Task: estimate the MACE-MPA-0 (machine-learned potential) result for WRh2 [I4/mmm] (remark: without LO-TO splitting).
Answer: highest zone-center phonon frequency 211 cm⁻¹

Task: estimate the optB86b-vdW result for AgCu2I4 [P-42m] (+2% isotropic strain within the (110) plane).
Answer: density of states within about 0.2 eV of the Fermi level 0.801 states/eV per atom